| crystal | symmetry | method | remark | result |
|---|---|---|---|---|
| IrPTe | Pmn21 | r2SCAN | - | harmonic mean of the directional hole effective masses 0.271 m_e |
| NaInF<sub>2</sub>Cl<sub>2</sub> | P4/mmm | PBEsol | - | harmonic mean of the directional hole effective masses 0.798 m_e; median energy of optical excitations 9.092 eV |
| BaAlGaTe4 | P-42m | HISS | doubtful | harmonic mean of the directional hole effective masses 0.334 m_e |
| PbB<sub>2</sub>SiO<sub>6</sub> | R-3 | r2SCAN | - | harmonic mean of the directional hole effective masses 1.478 m_e |
| ordered Sn<sub>0.4</sub>Ge<sub>0.6</sub>S<sub>0.4</sub>Se<sub>0.6</sub> | R3m | HSE06 | doubtful: the gap is so narrow that the bands may be inverted | harmonic mean of the directional hole effective masses 0.363 m_e |
| Ba3HfSnPbO9 | P3m1 | mBJ | doubtful | harmonic mean of the directional hole effective masses 1.441 m_e |
| CsAgBr<sub>2</sub> | R-3m | r²SCAN+rVV10+SOC | doubtful | harmonic mean of the directional hole effective masses 1.024 m_e |
| Rb<sub>3</sub>SbTe<sub>3</sub> | R3m | r2SCAN | - | harmonic mean of the directional hole effective masses 0.917 m_e |